DFT results

Mg2Ir5GeB2 (P4/mbm, tetragonal), r2SCAN-relaxed structure by r2SCAN + SOC + Boltzmann transport with a constant mean free path (remark: not checked against measurements) -> transverse orbital magnetoresistance Δρ/ρ (averaged over three axes, with field times mean free path at 100 T nm) 4.4 %, transverse orbital magnetoresistance Δρ/ρ (averaged over three axes, with field times mean free path at 1000 T nm) 120 %, longitudinal orbital magnetoresistance Δρ/ρ (averaged over three axes, with field times mean free path at 100 T nm) 2.1 %, longitudinal orbital magnetoresistance Δρ/ρ (averaged over three axes, with field times mean free path at 1000 T nm) 35 %
palladium gallium arsenide Pd5GaAs (P4/mmm, tetragonal), r2SCAN-relaxed structure by PBEsol + Boltzmann transport with a constant mean free path (remark: not checked against measurements) -> transverse orbital magnetoresistance Δρ/ρ (averaged over three axes, with field times mean free path at 100 T nm) 1.3 %, transverse orbital magnetoresistance Δρ/ρ (averaged over three axes, with field times mean free path at 1000 T nm) 44 %, longitudinal orbital magnetoresistance Δρ/ρ (averaged over three axes, with field times mean free path at 100 T nm) 0.30 %, longitudinal orbital magnetoresistance Δρ/ρ (averaged over three axes, with field times mean free path at 1000 T nm) 8.6 %
YMgAg (P-62m), r2SCAN structure by PBEsol + Boltzmann transport with a constant mean free path (remark: not checked against measurements) -> transverse orbital magnetoresistance Δρ/ρ (averaged over three axes, with field times mean free path at 100 T nm) 1.6 %, transverse orbital magnetoresistance Δρ/ρ (averaged over three axes, with field times mean free path at 1000 T nm) 42 %, longitudinal orbital magnetoresistance Δρ/ρ (averaged over three axes, with field times mean free path at 100 T nm) 0.94 %, longitudinal orbital magnetoresistance Δρ/ρ (averaged over three axes, with field times mean free path at 1000 T nm) 18 %
LaCu2 (P6/mmm), r2SCAN structure by LAK + Boltzmann transport with a constant mean free path (remark: not checked against measurements) -> transverse orbital magnetoresistance Δρ/ρ (averaged over three axes, with field times mean free path at 100 T nm) 0.90 %, transverse orbital magnetoresistance Δρ/ρ (averaged over three axes, with field times mean free path at 1000 T nm) 34 %, longitudinal orbital magnetoresistance Δρ/ρ (averaged over three axes, with field times mean free path at 100 T nm) 0.40 %, longitudinal orbital magnetoresistance Δρ/ρ (averaged over three axes, with field times mean free path at 1000 T nm) 10 %